Formula  Space group  System  Functional  Remark  Result
TiSi<sub>2</sub>  Cmcm, No. 63  O substituting for Si in an off-center position, the 4c Si site whose nearest neighbor is Si at 2.51 Å  RPBE  not checked against measurements  formation energy relative to the most stable O site in the extreme Ti-rich limit, where a native defect has zero formation energy 0.42 eV; formation energy relative to the most stable O site in the extreme Si-rich limit, where a native defect has zero formation energy 1.41 eV; relative formation energy of O (most stable site = 0) at chemical potentials midway between the two limits 0.42 eV
monoclinic HfO<sub>2</sub>  P2<sub>1</sub>/c, No. 14  B replacing Hf, charge +1, spin 1, about C1 symmetry, nucleus: O with 3 Hf at 2.11 to 2.24 Å and 1 O at 2.19 Å, 3.84 Å from the atom with the most spin  r2SCAN on HSE06 geometries  a lower, rearranged state exists  ¹⁷O quadrupole coupling constant -9.75 MHz; Voronoi spin population of the atom 0.619 electrons